Q: What does r²SCAN+rVV10 give for an antiparallel bilayer of BN midway between Ab Ba and Ab Cb stacking (sites lettered from the bottom, anions in capitals) (remark: not checked against measurements)?
A: The energy relative to Ab Ba stacking is 5.41 meV per unit cell and the interlayer distance between facing atomic planes is 3.349 Å.